{"formula": "Mo(cyclo[C(CHCH3)CHCHCHCHCH])(PhEt) adsorbed on Mo(110) precovered with 9.1 O per nm²", "case": "1.75 nm² cell, PhEt: ethylbenzene", "xc": "RPBE//rev-vdW-DF2", "remark": "the same calculation in rev-vdW-DF2 missed its lab check on clean surfaces; it binds differently on the clean surface", "E_ads − E_ads(clean surface), positive if weaker [eV]": 2.21}
{"formula": "RuH2(PF3)3 adsorbed on Ru(0001) precovered with 5.7 CO per nm²", "case": "1.59 nm² cell", "xc": "r2SCAN+rVV10//rev-vdW-DF2", "remark": "the same calculation in rev-vdW-DF2 missed its lab check on clean surfaces; an adsorbed state may be short-lived", "E_ads − E_ads(clean surface), positive if weaker [eV]": 0.27}
{"formula": "oxygen adatom on the (111) face of rhodium with a pre-existing C5H5 adlayer of 1.9 rings per nm²", "case": "supercell area of 1.57 nm²", "xc": "r2SCAN+rVV10//rev-vdW-DF2", "remark": "the same calculation in rev-vdW-DF2 missed its lab check on clean surfaces; the slab's lower magnetic state isn't used; the clean surface's cell may differ in width", "E_ads − E_ads(clean surface), positive if weaker [eV]": -0.01}
{"formula": "Ir(MeCp)(cod) adsorbed on Ir(111) precovered with 5.6 NH per nm²", "case": "1.61 nm² cell, cod: 1,5-cyclooctadiene", "xc": "r2SCAN+rVV10//rev-vdW-DF2", "remark": "the same calculation in rev-vdW-DF2 missed its lab check on clean surfaces; the layer has a lower arrangement that the search missed; the search may have missed a lower arrangement of the layer; it binds differently on the clean surface", "E_ads − E_ads(clean surface), positive if weaker [eV]": 0.31}